Computed values

With optB88-vdW, we obtain for the (001) Ge3Pd2 surface (Pnma, orthorhombic) (12.6 Å thick film) (remark: doubtful: it includes the strain energy of another functional's geometry) a surface formation energy of 1.24 J/m².